DFT results

crystal, symmetry, case, theory, D(E) averaged from about 0.2 eV below to about 0.2 eV above EF [states/eV per atom]
(0001) BaPb3 surface, "R-3m, #166", 14.3-Å-thick slab, PBEsol, 0.457